DFT results

## reconstructed bare monoclinic HfO2(001) with O then replaced by 2 F at 0.9 per nm², recoil ejection of Hf from the surface, kick along the outward normal to the Hf atom, which has 5 Hf-O and 1 Hf-F bonds to the surface and lies 1.20 Å below the highest atom, 1.06 nm² cell at 0 K
r2SCAN+rVV10 on r2SCAN geometries results
remark: not checked against measurements
neutral Hf removal energy at frozen geometry: 25.12 eV